Computed values

| Compound | Space group | System | Method | Remark | Result | measured |
|---|---|---|---|---|---|---|
| cinnabar-type mercury selenide | P3121 | - | HSE06@PBE | - | calculated minimum direct band gap 1.135 eV | HgSe (F-43m): band gap = 0.0 eV (zero-gap material) |
| iron(III) tantalate (FeTaO4) | P21/c | -1.2% [100] uniaxial strain | PET-OMat-S (machine-learned potential) | - | mean atomic volume 11.5 Å3/atom | - |
| Al8NiCoRh2Ru4 | Cmmm | - | PBEsol | - | near-Fermi-level density of states (DOS, window half-width ≈ 0.4 eV) 0.436 states/eV per atom | - |
| SbGaNP | Pm | +0.75% uniaxial strain along [001] | MACE-MPA-0 (machine-learned potential) | - | elastic strain energy 0.137 meV per atom; stress along the uniaxial loading direction (positive for tension) 0.320 GPa | - |
| In3Gd | Pm-3m | - | CHGNet 0.3.0 (machine-learned potential) | - | B0 57 GPa | - |
| Ba2YFe3O8 | P4/mmm | - | r2SCAN | - | max. atomic spin moment ms 3.930 Bohr magnetons | ordered moment = 3.8 μB (for Fe, 10 K, neutron diffraction) |
| Sn2ZnS2Se | Imm2 | - | vdW-DF-cx | - | mean atomic volume 27.3 Å3/atom | - |
| BaHg2Si2Se7 | Pc | - | PBEsol | - | unit-cell parameter a 7.106 angstrom; unit cell dimension b 7.561 angstrom; cell length c 14.45 angstrom; mass per unit volume 5.512 g/cc; mean NN distance 2.423 angstrom; cell angle beta (conventional cell) 117.0 degrees | - |
| FeSbO4 | Cmmm | - | HSE06 | - | max. atomic spin moment ms 4.074 Bohr magnetons | - |
| NiCoFe | P3m1 | - | r2SCAN | - | near-Fermi-level density of states (DOS, window half-width ≈ 0.2 eV) 0.972 states/eV per atom; average electron speed at the Fermi level 2.998 10⁵ m/s; spin polarisation in the vicinity of the Fermi level -72.75 %; max. atomic spin moment ms 2.766 Bohr magnetons | - |
| ZnGeO2 | P4mm | - | LDA | doubtful | mh* (harmonic average over directions) 0.863 m₀ | - |
| Zn2CdMgS4 | Cm | - | r2SCAN | doubtful: it includes the strain energy of another functional's geometry | formation enthalpy -1.08 eV/atom | - |
| Y4GaN5 | R3m | - | PET-MAD-S 1.6 (machine-learned potential) | without LO-TO splitting | highest Γ-point phonon frequency 684 cm-1 | - |
| CdCaF4 | P4/mmm | (100) in-plane biaxial strain of +1.6%, no out-of-plane cell relaxation | PET-OMAD-S+D3(BJ) (machine-learned potential) | - | lowest optical phonon frequency at Γ (imaginary shown as negative) 96.73 cm-1 | - |
| SnSi2 | I-4m2 | -1.6% (110) biaxial strain | PBEsol | - | lowest optical phonon frequency at Γ (imaginary shown as negative) 59.33 cm-1 | - |
| NaCo2BiO6 | P4mm | - | r2SCAN | - | max. atomic spin moment ms 2.970 Bohr magnetons | - |